With EAM (force field), we obtain for Fe2Co3Pd3 (space group Pmmm) a polycrystalline shear modulus in the Voigt-Reuss-Hill approximation of 56.40 GPa and an E_VRH of 152.9 GPa.